| Compound | Case | Method | Maximum C-Mo-P angle [°] |
|---|---|---|---|
| gaseous Mo(CO)3(PH3) | name: tricarbonyl(phosphine)molybdenum | ωB97X-D3(BJ) | 175 |